First-principles data

Mg-Hf co-doped wurtzite GaN with 16.7% Mg and 16.7% Hf on the cation sites, (0001) film, -2% epitaxial strain, one Ga32Mg8Hf8N48 SQS supercell, single-domain state by r2SCAN meta-GGA (remark: not checked against measurements) -> piezoelectric coefficient e33 0.99 C m⁻², piezoelectric coefficient e31 -0.60 C m⁻², piezoelectric coefficient e15 -0.38 C m⁻², effective piezoelectric stress coefficient e31,f of a clamped film -0.98 C m⁻²
gallium zinc oxide (amorphous, 1 Ga per 2 Zn), Zn atom (neighbours O at 1.96, 1.99, 1.99 and 2.00 Å; nearest metal Zn at 2.72 Å; 4.19 Å from the defect) at an O vacancy holding one H (charge 0; as H on metal; the missing O was bonded to 1 Ga and 3 Zn; nearest metals Zn at 1.7 Å, Zn at 1.9 Å, Zn at 2.3 Å, Ga at 2.7 Å and Zn at 3.3 Å) by r2SCAN meta-GGA (remark: not checked against measurements; a learned potential made the glass; the isotropic part lacks core polarization; this form is never the stable one in HSE06) -> a_iso(⁶⁷Zn) 21.8 MHz, ⁶⁷Zn hyperfine principal value (smallest in magnitude) 20.7 MHz, principal ⁶⁷Zn hyperfine coupling constant of intermediate magnitude 21.0 MHz, principal ⁶⁷Zn HFCC (largest in magnitude) 23.9 MHz
the sublimation 1/2 Al2(mmp)2Cl4(s) → AlC5Cl2H11O2(g), molecular crystal, space group P21/c, 2 formula units per primitive cell, hypothetical packing copied from the Ga analogue by rev-vdW-DF2 (remark: this method missed its lab check on differences between like compounds; this functional's sublimation energies depend on the pseudopotentials) -> ΔE_sub (static, no vibrations) 175.7 kJ/mol, Δ_subH at 298 K (approximated by static Δ_subE − 2RT) 170.8 kJ/mol
amorphous Al2O3 with 7.2 OH/nm², reaction O-[C3H9Si]* + WCl5 → O-WCl4* + [C3H9Si]Cl at a full inhibitor layer of (dimethylamino)trimethylsilane (bound by SiMe3(NMe2) + H* → SiC3H9* + C2H7N; 2.7 per nm²), lateral cell area: 1.11 nm² by HSE06-D3(BJ)//r2SCAN+rVV10 (remark: not checked against measurements; one patch of a glass that a learned potential made; the slab has a lower form) -> TS energy relative to separated reactants 0.41 eV, surface reaction barrier starting from the adsorbed state 1.28 eV, reaction energy from the separated reactants to the adsorbed products -1.27 eV, overall reaction energy, separated reactants to separated products -0.94 eV
InGaZnO4 in #10, Cr substitutional on Ga, Ga and Zn ordered in rows, charge +1, spin 1, about Cs symmetry, nucleus: Ga with 4 O at 1.87 to 1.88 Å, 3.18 Å from the atom with the most spin by HSE06 hybrid DFT (remark: the isotropic part lacks core polarization) -> gallium-69 hyperfine parameter along the principal axis of weakest coupling 17.1 MHz, gallium-69 hyperfine parameter along the principal axis of second-strongest coupling 17.4 MHz, largest-magnitude principal value of the ⁶⁹Ga hyperfine tensor 21.0 MHz
monoclinic ZrO2, interstitial H atom by HSE06 hybrid DFT (remark: a lower state may be missing) -> maximum stable charge state, q_max 1 e, lowest stable charge state -1 e
CuAl2 in I4/mcm, 0.2 at.% excess Al by r2SCAN + dilute-defect thermodynamics (remark: this method missed its lab check on diffusion in compounds) -> effective diffusion activation energy, Al vacancy mechanism, c direction, 300 °C, including vacancy formation and migration 2.02 eV, effective diffusion activation energy, Cu vacancy mechanism, c direction, 300 °C, including vacancy formation and migration 1.26 eV, Arrhenius activation energy of Dc for the Al antisite-vacancy pair at 300 °C, including defect formation and migration 1.27 eV, effective activation energy for divacancy-mediated diffusion along the c axis at 300 °C (formation + migration) 2.40 eV, effective activation energy of Al interstitial diffusion along the c axis at 300 °C (formation + migration) 2.49 eV, effective activation energy of Cu interstitial diffusion along the c axis at 300 °C (formation + migration) 2.40 eV
bare Cu(111), Cl atom (in Cl3Si; bonded to Si; one of 2 alike) of reacted SiCl4 (split into Cl3Si (on Cu) and Cl (on Cu)), coverage 1.14 per nm² by r2SCAN+rVV10 (remark: other products may be lower) -> Cl–Si bond length 2.07 angstrom, height relative to the topmost heavy atom of the surface before adsorption 3.3 angstrom
AlN, vacancy on the N sublattice, total spin moment of 0 μB in the +3 charge state and 1 μB in the +2 charge state by r2SCAN meta-GGA (remark: this method missed its lab check) -> (3+/2+) defect level above the top of the valence band 0.19 eV, (3+/2+) defect level below the bottom of the conduction band 4.72 eV
ScAl7N8 in Cm, C on Sc's site, an ordered alloy by r2SCAN meta-GGA -> dNN(C–N) at q = +1 1.57 angstrom, distance of the C atom from the lattice site, charge +1 0.06 angstrom, dNN(C–N) at q = 0 1.48 angstrom, distance of the C atom from the lattice site, charge 0 0.63 angstrom, dNN(C–N) at q = -1 1.57 angstrom, distance of the C atom from the lattice site, charge -1 0.99 angstrom
gas-phase reaction CdMe2 + NH3 → CdMe(NH2) + CH4 by CCSD(T)//PBE0-D3(BJ) (remark: not checked against measurements; a structure keeps a stray imaginary mode; the barrier from the reactants' complex may be much higher) -> one-step activation enthalpy at 298 K relative to the separated reactants 127.6 kJ/mol
RuAl(001)/BaTiO3(001)/RuAl(001) capacitor (P4mm film, Ru-terminated electrodes) under short-circuit boundary conditions, 17 cation-containing layers, TiO2 facing the electrodes, RuAl of CsCl type strained into registry with the film, atomically abrupt, monodomain by spin-polarized r2SCAN+rVV10 on geometries relaxed without spin (remark: the same calculation in HSE06 missed its lab check; the electrode is strained by up to 5.9%; carriers spilled into the film in r2SCAN+rVV10, so barriers and fields reflect a pinned band edge, not the interface) -> Schottky barrier for electrons ΦBn (P away from the contact) 0.55 eV, φBn at the interface where P points from the film into the electrode -0.10 eV, hole barrier height for polarization directed away from the interface 1.66 eV, hole barrier height for polarization directed toward the interface 2.31 eV
4H-SiC, Na substitutional on Si, 4H phase, silicon k position, q = -3, 1×10²⁶ defects/m³, orientation-averaged, no scattering by free electrons or holes by HSE06 (partly with r2SCAN force constants) + T-matrix and Boltzmann transport (remark: the same calculation in r2SCAN missed its lab check on dopants that give free carriers; from a small supercell, whose images affect the defect strongly) -> lattice thermal conductivity κL at 300 K in the mass-only approximation for defect scattering 459 W m-1 K-1
the reaction SiCl4* → SiCl3* + Cl* on Si-terminated tetragonal WSi2(112) by optB88-vdW//rev-vdW-DF2 (remark: the same calculation in rev-vdW-DF2 missed its lab check; the saddle is mainly another motion than the bond's breaking) -> forward barrier Ea,fwd, referenced to the adsorbed reactant 0.43 eV, transition-state level on the energy profile, with the gas-phase reactant as zero -0.08 eV
gas-phase electron-impact dissociative ionization Al(OSiH3) + e⁻ → Al⁺ + SiH3O + 2e⁻ by PBE0-D3(BJ)//ωB97X-D3(BJ) (remark: not checked against measurements) -> 0 K thermochemical limit for the reaction 11.77 eV
GaN (P63mc) with Ge on 6.25% of the N sites (2.7×10²¹ cm⁻³), periodic array of neutral dopants, at the undoped r2SCAN lattice, no spin-orbit coupling by TASK on r2SCAN geometries (remark: not checked against measurements; one dopant per cell can't show mixed charge states) -> ratio of free-carrier concentration in the host bands to dopant concentration 0.00
F diffusion along the bcc W Σ3[1-10](112) STGB by RPBE (remark: the same calculation in r2SCAN missed its lab check) -> relative energy of substitutional F, referenced to the most stable F state there 0.00 eV, interstitial F energy relative to the most stable F site there 0.48 eV
cubic diamond (C), interstitial H atom, in the q = -1 charge state by HSE06 hybrid DFT (remark: from a small supercell, whose images affect the defect strongly) -> H self-force constant along the softest principal axis 7.5 eV/Å², middle eigenvalue of the on-site force-constant matrix of H 7.5 eV/Å², on-site IFC of H (stiffest axis) 19.7 eV/Å²
isolated neutral Mn–Zr atom pair, most stable electronic state found within the spin-unrestricted approach by scalar-relativistic r2SCAN -> ⟨S^2⟩ at 2 Å separation 2.65
Nb in Im-3m, Ag on Nb's site at the top of the slip by 1/2[1-11] on (110) by RPBE on r2SCAN geometries (remark: not checked against measurements) -> E_seg at the site nearest the fault plane, negative for binding 0.081 eV, ΔE_seg (most favorable site near the fault, negative = segregation favored) 0.071 eV
the aqueous oxidation of the Si-Si bond of Si(OH)3-SiH3 (a cluster model of silicon) by Cl2, 3 further explicit waters, etchant at 1 mol/L, one-step oxidation by ωB97M-V/SMD//B3LYP-D4 (remark: this method missed its lab check) -> Gibbs energy change ΔG for forming the prereaction complex from the separated reactants at 25 °C 19.4 kJ/mol, Gibbs energy of the transition state relative to the separated reactants (2 Si-Cl bonds form, Si-Si breaks and Cl-Cl breaks, 25 °C) 84.5 kJ/mol, G(product complex) − G(separated reactants) at 25 °C -406.0 kJ/mol
dissociative electron ionisation of isolated BH(NH2) (products: BH, NH2⁺, 2 e⁻) by ωB97M-V//ωB97X-D3(BJ) (remark: not checked against measurements) -> 0 K thermochemical limit for the reaction 16.11 eV
Ge in #194, Sn_Ge at the (0001) I3 (T2) stacking fault, in the q = 0 charge state by r2SCAN (VASP) (remark: not checked against measurements) -> E_seg at the site nearest the fault plane, negative for binding 0.010 eV
reaction MoCp2* + H* → Mo(Cp)* + CpH* on Mo(110) by harmonic transition-state theory on optB88-vdW//rev-vdW-DF2 (remark: the same calculation in rev-vdW-DF2 missed its lab check on barriers; the saddle is only one stage's, and another may be higher; DFT didn't follow the whole path) -> log10 of the forward rate coefficient in s⁻¹ per surface site at 200 °C, for unit coverages of the reactants -4.9, log10 of the forward rate coefficient in s⁻¹ per surface site at 300 °C, for unit coverages of the reactants -1.8, log10 of the forward rate coefficient in s⁻¹ per surface site at 400 °C, for unit coverages of the reactants 0.4, log10 of the reverse rate coefficient in s⁻¹ per surface site at 300 °C, for unit coverages of the reacting species 4.5